Simulation summary

Ba3Ge5 (Cmcm)
functional: r²SCAN
TCR at room temperature: 0.35 % per K
volume resistivity at 77 K: 22 uOhm cm
8 nm wire resistivity at room temperature along the best of three axes: 130 uOhm cm
electronic mean free path λ at room temperature weighted by contribution to the current: 3.1 nm
Drude momentum relaxation time at room temperature: 8.2 fs
electronic thermal conductivity LσT at room temperature (Wiedemann–Franz): 6.1 W/(m K)